First-principles data

## Bi1 Ru3 Sb5 [Pmn21, orthorhombic], (3 1 0) surface
RPBE results
energy of hydrogen adsorption with the revised Perdew–Burke–Ernzerhof (RPBE) functional: -0.23 eV

## Mo2 Os3 Si1 [P63/mmc, hexagonal]
DFT-LDA results
magnetic moment: 0.00 μ_B/atom

## Cu2 Hg1 Se2 Si1 Te2 [C2, monoclinic]
r2SCAN+rVV10 results
V/N: 24.8 A^3/atom

## As2 Ba5 Na1 O1 [I4/mcm, tetragonal], face: (0 0 1)
a learned potential, on slabs that it relaxed and DFT didn't results
mean surface energy γ of the equilibrium morphology (slabs relaxed by ML force field, not by DFT): 0.47 J/m²
fractional contribution of the dominant facet family to the Wulff surface area, using MLFF-relaxed rather than DFT-relaxed slabs: 34 %
flatness of the equilibrium crystal shape from slabs relaxed with a machine-learning potential rather than DFT: 1.13
elongation of the Wulff construction from slabs optimized with a machine learning interatomic potential but not with DFT: 1
Wulff shape sphericity (MLIP-relaxed slabs, no DFT relaxation): 0.97
relative area of the {001} form in the equilibrium morphology (slabs optimised with a machine-learning force field, not by DFT): 7 %

## Hf3Pt3CuInSn2 [Imm2], (110) surface
r2SCAN meta-GGA results
workfunction: 4.05 eV

## Be3 Cu2 Pd1 [P-3m1, trigonal]
r2SCAN meta-GGA results
calculated electronic band gap: 0.00 eV

## Al2 N4 Si1 Zn1 [Pmn21, orthorhombic]
HSE06 hybrid DFT results
calculated E_g^dir: 5.39 eV

## CaFe4(AsO4)2(SO4)4 [P-1]
r2SCAN+rVV10 results
maximum local magnetic moment: 3.87 μ_B
magnetization: 0.00 T
lowest energy among non-FM spin configurations, referenced to FM: -28 meV per magnetic atom

## Fe2Ga5Si [Pnnm]
r2SCAN meta-GGA results
shear modulus μ: 71 GPa
Young's modulus E: 179 GPa

## Ti3B16O6N16 [P-3]
r2SCAN meta-GGA results
mass density: 2.58 g cm⁻³
formation energy with respect to competing phases: 43 meV per atom
cohesive energy: 6.81 eV/atom

## Cd2 P5 [F-43m, cubic], V_Cd^{0} center
r2SCAN meta-GGA results
change in net magnetic moment per vacancy: 0.00 μ_B

## Mg1 Se2 Zn1 [P-4m2, tetragonal], (0 0 1) surface
r2SCAN meta-GGA results
surface formation energy: 0.54 J/m²

## Cu2 O10 Se3 [P1, triclinic]
r2SCAN+U+rVV10 results
K_0: 34 GPa

## Eu1 In12 S7 Se7 Zn1 [R3, rhombohedral]
r2SCAN+rVV10 results
shear modulus μ: 10 GPa
Young's modulus E: 27 GPa

## La1 Li1 Te2 [R-3m, rhombohedral]
r2SCAN+rVV10 results
V/N: 31.4 A^3/atom

## Al2 Mg1 O6 Pt1 [P-1, triclinic]
TASK results
calculated min. direct gap minus E_g (TASK mGGA): 0.02 eV